Computed values

Q: What does GGA-PBEsol give for Zr2GaN [R-3m, no. 166]?
A: The single-crystal elastic constant C13 is 107.8 GPa, the single-crystal elastic constant C33 is 230.5 GPa, the single-crystal elastic constant C44 is 89.55 GPa, the Poisson's ratio (Hill) is 0.274, the isotropic aggregate VP is 6.104 km s⁻¹ and the aggregate shear-wave velocity VS is 3.408 km s⁻¹.

Task: estimate the SG4 result for Ba2BiI [R-3m, no. 166].
Answer: single-crystal elastic constant C13 14.90 GPa, single-crystal elastic constant C33 23.82 GPa, single-crystal elastic constant C44 15.43 GPa, Poisson's ratio (Hill) 0.262, isotropic aggregate VP 2.523 km s⁻¹ and aggregate shear-wave velocity VS 1.434 km s⁻¹

Task: estimate the GGA-PBEsol result for Fe2Pd2Al [R-3m, no. 166].
Answer: single-crystal elastic constant C13 98.45 GPa, single-crystal elastic constant C33 290.9 GPa, single-crystal elastic constant C44 54.96 GPa, maximum local spin moment 2.660 μB, Poisson's ratio (Hill) 0.370 and isotropic aggregate VP 5.214 km s⁻¹

Q: What does GGA-PBEsol give for SrGa2SiN4 [I-42m, no. 121]?
A: The single-crystal elastic constant C13 is 125.9 GPa, the single-crystal elastic constant C33 is 132.1 GPa, the single-crystal elastic constant C44 is 109.0 GPa, the Poisson's ratio (Hill) is 0.285, the isotropic aggregate VP is 6.778 km s⁻¹ and the aggregate shear-wave velocity VS is 3.716 km s⁻¹.

Task: estimate the HSE result for Ti2ZnIn [P4/mmm, no. 123].
Answer: single-crystal elastic constant C13 92.02 GPa, single-crystal elastic constant C33 152.0 GPa, single-crystal elastic constant C44 98.86 GPa, Poisson's ratio (Hill) 0.278, isotropic aggregate VP 5.289 km s⁻¹ and aggregate shear-wave velocity VS 2.933 km s⁻¹

Task: estimate the GGA-PBEsol result for InAl5AsSb5 [P3m1, no. 156].
Answer: single-crystal elastic constant C13 29.35 GPa, single-crystal elastic constant C33 103.5 GPa, single-crystal elastic constant C44 25.22 GPa, Poisson's ratio (Hill) 0.275, estimated Vickers hardness (empirical correlation) 4.327 GPa and isotropic aggregate VP 4.551 km s⁻¹

Task: estimate the GGA-PBEsol result for Li2GaBSe4 [I-4, no. 82].
Answer: single-crystal elastic constant C13 40.50 GPa, single-crystal elastic constant C33 57.87 GPa, single-crystal elastic constant C44 33.24 GPa, Poisson's ratio (Hill) 0.301, isotropic aggregate VP 4.208 km s⁻¹ and aggregate shear-wave velocity VS 2.244 km s⁻¹

Task: estimate the HISS+SOC result for WPt2Cu [P4/mmm, no. 123].
Answer: single-crystal elastic constant C13 190.0 GPa, single-crystal elastic constant C33 312.4 GPa, single-crystal elastic constant C44 150.2 GPa, Poisson's ratio (Hill) 0.287, isotropic aggregate VP 4.706 km s⁻¹ and aggregate shear-wave velocity VS 2.572 km s⁻¹

Task: estimate the GGA-PBEsol result for Na2LiAlI4 [I4/mmm, no. 139].
Answer: single-crystal elastic constant C13 7.95 GPa, single-crystal elastic constant C33 42.72 GPa, single-crystal elastic constant C44 6.40 GPa, Poisson's ratio (Hill) 0.281, isotropic aggregate VP 2.855 km s⁻¹ and aggregate shear-wave velocity VS 1.574 km s⁻¹

Q: What does GGA-PBEsol give for LiRuBi2O6 [R3, no. 146] (remark: not the ground state)?
A: The single-crystal elastic constant C13 is 36.84 GPa, the single-crystal elastic constant C33 is 86.64 GPa, the single-crystal elastic constant C44 is 38.19 GPa, the maximum local spin moment is 1.391 μB, the Poisson's ratio (Hill) is 0.285 and the isotropic aggregate VP is 3.847 km s⁻¹.

Q: What does GGA-PBEsol give for FeNiSb [P-62m, no. 189] (remark: not the ground state)?
A: The single-crystal elastic constant C13 is 110.7 GPa, the single-crystal elastic constant C33 is 179.0 GPa, the single-crystal elastic constant C44 is 25.77 GPa, the maximum zone-centre phonon frequency ω_max of the modelled cell is 288.9 cm-1, the maximum local spin moment is 2.192 μB and the Poisson's ratio (Hill) is 0.400.

Task: estimate the GGA-PBEsol result for Cu2HgSiS4 [I-42m].
Answer: single-crystal elastic constant C13 71.02 GPa, single-crystal elastic constant C33 104.9 GPa, single-crystal elastic constant C44 39.40 GPa, Poisson's ratio (Hill) 0.340, isotropic aggregate VP 4.837 km s⁻¹ and aggregate shear-wave velocity VS 2.379 km s⁻¹